Calculated properties

gaseous InBrI (name: bromoiodoindium) was studied in binary-encounter-Bethe (BEB) theory on G0W0 levels//ωB97X-D3(BJ) (remark: not checked against measurements), where its total electron-impact ionization cross section at 70 eV equals 14.2 Å², its total electron-impact ionization cross section at 100 eV equals 13.2 Å², its total electron-impact ionization cross section at 200 eV equals 9.98 Å², its total electron-impact ionization cross section at 500 eV equals 5.75 Å² and its total electron-impact ionization cross section at 1000 eV equals 3.47 Å².